Calculated properties

When Pt$_2$Ga$_3$ (P-3m1) is calculated with PET-OMAD-S (machine-learned potential), the elastic constant C44 is 44.21 GPa, the Poisson's ratio (Hill average) is 0.355, the longitudinal speed of sound in a polycrystal is 4.022 km/s, the transverse speed of sound in a polycrystal is 1.905 km/s and the elastic Debye temperature is 251.9 K.
We ran GLLB-SC on T2-MgAl$_2$C$_2$ (-1% strain applied along the [11-20] axis) and found that its computed band gap is 3.14 eV.